Calculated properties

At the r2SCAN+rVV10 level, a short-circuited NiSi2(111)/Zn0.67Mg0.33O(0001)/NiSi2(111) capacitor with a wurtzite film and Si-terminated electrodes (8 cation planes thick, ordered alloy with zigzag chains of the rarer cation, fluorite-type NiSi2 strained to fit the film, abrupt single-domain model, at the interface that the polarization points toward) (remark: not checked against measurements; the film reconstructed here) shows an areal density of contacts from the film's O to the electrode's Si of 1.2 per nm², a shortest length of contacts from the film's O to the electrode's Si of 1.72 Å, a mean length of contacts from the film's O to the electrode's Si of 1.72 Å, an areal density of contacts from the film's Zn to the electrode's Si of 8.6 per nm², a shortest length of contacts from the film's Zn to the electrode's Si of 2.38 Å and a mean length of contacts from the film's Zn to the electrode's Si of 2.53 Å.